{"compound": "ordered Mg₀.₅Zn₀.₅O", "space_group": "P4̄m2", "system": "+2% strain along [001], no Poisson relaxation", "method": "PBEsol", "strain energy per atom [meV/atom]": 1.570, "uniaxial stress (tension positive) [GPa]": 2.932}
{"compound": "InGaSSe", "space_group": "Cm", "system": "(001) biaxial strain, ε = -1.5%", "method": "r2SCAN+D3(BJ)", "strain energy per atom [meV/atom]": 2.526, "mean in-plane normal stress in the tension-positive convention [GPa]": -1.169}
{"compound": "anatase TiO2", "space_group": "I41/amd", "system": "+1.5% shear strain between [001] and [100]", "method": "PBEsol", "strain energy per atom [meV/atom]": 0.353, "σ_shear [GPa]": 0.703}
{"compound": "LiHgBiF₆", "space_group": "P3", "system": "+1% uniaxial strain parallel to [0001]", "method": "PBEsol", "strain energy per atom [meV/atom]": 0.299, "uniaxial stress (tension positive) [GPa]": 0.778}
{"compound": "thortveitite-type Y₂Si₂O₇", "system": "(001) biaxial strain, ε = -1%", "method": "r²SCAN", "strain energy per atom [meV/atom]": 1.767, "mean in-plane normal stress in the tension-positive convention [GPa]": -2.184}
{"compound": "chalcopyrite ZnSnAs2", "space_group": "I-42d", "system": "-1.6% uniaxial strain along [001]", "method": "vdW-DF2", "strain energy per atom [meV/atom]": 1.058, "uniaxial stress (tension positive) [GPa]": -0.718}
{"compound": "Rb₃TeF", "space_group": "Pm3̄m", "system": "(001) biaxial strain, ε = +3%", "method": "r²SCAN", "strain energy per atom [meV/atom]": 8.051, "mean in-plane normal stress in the tension-positive convention [GPa]": 1.193}
{"compound": "CsBrF6", "space_group": "R-3m", "system": "+2.25% biaxial strain in the (11-20) plane, other dimensions held", "method": "PET-OMat-S+D3(BJ) (machine-learned potential)", "strain energy per atom [meV/atom]": 1.533, "mean in-plane normal stress in the tension-positive convention [GPa]": 0.500}
{"compound": "Mg₆GeO₈", "space_group": "Fm3̄m", "system": "(001) biaxial strain, ε = -4.5%", "method": "rigid-ion Morse (force field)", "strain energy per atom [meV/atom]": 40.58, "mean in-plane normal stress in the tension-positive convention [GPa]": -15.71}
{"compound": "Cs2PtCl2Br2", "space_group": "Pmm2", "system": "-3% biaxial strain in the (001) plane", "method": "rev-vdW-DF2", "strain energy per atom [meV/atom]": 5.950, "mean in-plane normal stress in the tension-positive convention [GPa]": -0.849}
{"compound": "Sr₂Bi₂O₇", "space_group": "Imma", "system": "-2.4% uniaxial strain parallel to [001]", "method": "r2SCAN+D3(BJ)+SOC", "strain energy per atom [meV/atom]": 4.604, "uniaxial stress (tension positive) [GPa]": -4.120}
{"compound": "ordered Cd₀.₂₅Zn₀.₇₅Te", "space_group": "P4̄m2", "system": "(001) biaxial strain, ε = +0.8%", "method": "r²SCAN", "strain energy per atom [meV/atom]": 0.698, "mean in-plane normal stress in the tension-positive convention [GPa]": 0.461}
{"compound": "CuAgB₂S₄", "space_group": "I4̄", "system": "+2.4% (100) biaxial strain, out-of-plane dimension fixed", "method": "PET-OMat-S+D3(BJ) (machine-learned potential)", "strain energy per atom [meV/atom]": 12.00, "mean in-plane normal stress in the tension-positive convention [GPa]": 5.164}
{"compound": "IrO₂", "space_group": "P4₂/mnm", "system": "+2% uniaxial strain parallel to [110]", "method": "SevenNet-0 (machine-learned potential)", "strain energy per atom [meV/atom]": 3.891, "uniaxial stress (tension positive) [GPa]": 5.811}
{"compound": "In₆P₄SbAs", "space_group": "Cm", "system": "+3% (010) biaxial strain, out-of-plane dimension fixed", "method": "SevenNet-0 (machine-learned potential)", "strain energy per atom [meV/atom]": 15.58, "mean in-plane normal stress in the tension-positive convention [GPa]": 2.714}
{"compound": "Sc₂SbAsO₆", "space_group": "R3m", "system": "+1.6% (101̄0) biaxial strain, out-of-plane dimension fixed", "method": "r²SCAN", "strain energy per atom [meV/atom]": 4.412, "mean in-plane normal stress in the tension-positive convention [GPa]": 2.913}